Computed values

Q: What does r2SCAN ΔSCF on r2SCAN+rVV10 geometries give for a surface Hf atom (bonded to 4 O and 2 F, and to O of the adsorbate; 1.0 Å below the adsorbate-free surface's top heavy atom) beside intact adsorbed iPrOH on fluorinated monoclinic HfO2(001), with 7.6 bridging F per nm² (coverage 0.95 per nm²) (remark: its lab check passed, but had no case like this; one of several forms of this termination; the surface is metastable, as it has a lower form; its calibration, in a metal, may not carry over; less sure for a transition metal in a compound)?
A: The Hf 4f7/2 core-level binding energy (CLBE, from the surface's pre-adsorption vacuum level, aligned to one measured peak) is 22.69 eV.